Simulation summary

PBE0-1/3 gives ZrNiF6 [Fm-3m] (under biaxial strain of +0.75% in the (001) plane) a computed bandgap of 9.0 eV.